Computed values

- Pt3Se4S2 (space group R3): optB88-vdW (remark: doubtful: it relaxed to a cell whose proportions differ from the given one's by over 8%) formation energy -0.42 eV atom⁻¹